Within LAK with a full core hole on r²SCAN geometries, an O atom (neighbours Zn at 1.96 Å (which has 4 O), Zn at 2.14 Å (4 O), In at 2.14 Å (6 O), In at 2.21 Å (3 O); 2.95 Å from the defect) at an O vacancy (charge 0; the missing O was bonded to 2 In and 1 Zn; nearest metals In at 1.6 Å, In at 1.9 Å, Zn at 3.4 Å, Zn at 3.4 Å and Zn at 3.5 Å) in low-density amorphous structure of InGaZnO4 at 5.53 grams per cubic centimetre (spectral broadening 1 eV, measured ZnO peak used as the energy calibration standard) (remark: such values missed their lab check; a learned potential made the glass) is found to have an onset energy of the oxygen K-edge NEXAFS spectrum at the 0.25 Mb level of 531.64 eV, a centre of gravity of the oxygen K-edge X-ray absorption spectrum over 528–548 eV of 537.98 eV and an energy position E_max of the only O K-edge XAS maximum of 533.6 eV.